Calculated properties

monoclinic I2 Nb1 Se2 [C2/m, monoclinic] | r2SCAN+D4 | crystallographic density Dx: 5.43 g/cm3 | ΔE vs. competing phases: -25 meV per atom
cubic Co3 Sb4 U3 [I-43d, cubic] | r2SCAN meta-GGA | crystallographic density Dx: 11.09 g/cm3 | ΔE vs. competing phases: -6 meV per atom | cohesive energy of the solid: 4.55 eV per atom | D(EF): 0.37 per eV per atom
cubic Be1 F6 Zr1 [Fm-3m, cubic] | DFT (PBE) | crystallographic density Dx: 3.26 g/cm3 | ΔE vs. competing phases: 98 meV per atom | cohesive energy of the solid: 5.54 eV per atom
NaAlO2 [Pna21] | r2SCAN meta-GGA | crystallographic density Dx: 2.77 g/cm3 | ΔE vs. competing phases: -107 meV per atom | cohesive energy of the solid: 5.40 eV per atom [experiment: density 2.69 g/cm³]
magnesite (MgCO3) | r2SCAN+U | crystallographic density Dx: 3.02 g/cm3 [experiment: density 2958 kg/m³ (293 K)]
tetragonal Cl2 Mn1 O2 Sr2 [I4/mmm, tetragonal] | r2SCAN meta-GGA | crystallographic density Dx: 4.26 g/cm3 | ΔE vs. competing phases: 16 meV per atom | cohesive energy of the solid: 4.80 eV per atom
BeAl2S4 [I-42m] | DFT (PBE) | crystallographic density Dx: 2.32 g/cm3 | cohesive energy of the solid: 4.33 eV per atom
tetragonal In1 K1 Te2 [I-4m2, tetragonal] | r2SCAN+rVV10 | crystallographic density Dx: 4.74 g/cm3 | cohesive energy of the solid: 2.96 eV per atom
orthorhombic Ca1 N2 Si1 [Pna21, orthorhombic] | r2SCAN meta-GGA | crystallographic density Dx: 3.22 g/cm3 | ΔE vs. competing phases: 7 meV per atom | cohesive energy of the solid: 5.51 eV per atom
Ca2ZrTeO6 [R3] | r2SCAN meta-GGA | crystallographic density Dx: 4.78 g/cm3 | cohesive energy of the solid: 5.61 eV per atom
cubic H1 Ru1 [Fm-3m, cubic] | DFT (PBE) | crystallographic density Dx: 10.62 g/cm3 | ΔE vs. competing phases: 128 meV per atom | cohesive energy of the solid: 4.39 eV per atom | D(EF): 0.58 per eV per atom
tetragonal Cu1 Mg1 Se2 Tl1 [I-4m2, tetragonal] | r2SCAN meta-GGA | crystallographic density Dx: 6.31 g/cm3 | ΔE vs. competing phases: 39 meV per atom | cohesive energy of the solid: 3.29 eV per atom
cinnabar HgTe [P3121, trigonal] | r2SCAN+D4 | crystallographic density Dx: 8.66 g/cm3 | ΔE vs. competing phases: 23 meV per atom [experiment: HgTe (F-43m): density 8.17 g/cm³]
orthorhombic C1 Lu1 Mo1 S1 [Pmmn, orthorhombic] | DFT (PBE) | crystallographic density Dx: 8.79 g/cm3 | ΔE vs. competing phases: 167 meV per atom | cohesive energy of the solid: 6.17 eV per atom | D(EF): 0.28 per eV per atom
Cs2PdTe2 [Immm] | r2SCAN meta-GGA | crystallographic density Dx: 5.34 g/cm3 | ΔE vs. competing phases: -17 meV per atom | cohesive energy of the solid: 2.98 eV per atom
tetragonal Ge1 O6 Sr2 Ti1 [P4/mmm, tetragonal] | r2SCAN meta-GGA | crystallographic density Dx: 5.67 g/cm3 | ΔE vs. competing phases: 31 meV per atom | cohesive energy of the solid: 5.88 eV per atom
trigonal Ag1 Bi1 S2 [P-31m, trigonal] | r2SCAN+D4 | crystallographic density Dx: 7.11 g/cm3 | ΔE vs. competing phases: 67 meV per atom [experiment: Ag1 Bi1 S2 (matildite, P-3m1): density 7.07 g/cm³]
trigonal Al1 Li1 N4 W2 [P-3m1, trigonal] | DFT (PBE) | crystallographic density Dx: 10.06 g/cm3 | ΔE vs. competing phases: -14 meV per atom | cohesive energy of the solid: 6.12 eV per atom
Li2HfN2 [P-3m1] | r2SCAN meta-GGA | crystallographic density Dx: 7.41 g/cm3 | ΔE vs. competing phases: -111 meV per atom | cohesive energy of the solid: 5.18 eV per atom
NaCu2InI6 [R3] | r2SCAN+rVV10 | crystallographic density Dx: 5.13 g/cm3 | ΔE vs. competing phases: 29 meV per atom | cohesive energy of the solid: 2.65 eV per atom
Na2CrOsO6 [Fm-3m] | r2SCAN meta-GGA | crystallographic density Dx: 5.91 g/cm3 | ΔE vs. competing phases: 67 meV per atom | cohesive energy of the solid: 4.79 eV per atom | D(EF): 0.34 per eV per atom
tetragonal Fe4 Ir1 Pt1 Si2 [P-4m2, tetragonal] | r2SCAN meta-GGA | crystallographic density Dx: 11.11 g/cm3 | ΔE vs. competing phases: 57 meV per atom | cohesive energy of the solid: 5.45 eV per atom | D(EF): 0.25 per eV per atom
monoclinic H1 Na1 S1 [P21/m, monoclinic] | r2SCAN meta-GGA | crystallographic density Dx: 1.83 g/cm3 | cohesive energy of the solid: 2.93 eV per atom [experiment: H1 Na1 S1 (R-3m): density 1.79 g/cm³ (298 K)]
rhombohedral I3 Rb1 Si1 [R3m, rhombohedral] | r2SCAN+rVV10 | crystallographic density Dx: 4.14 g/cm3 | ΔE vs. competing phases: 155 meV per atom | cohesive energy of the solid: 2.74 eV per atom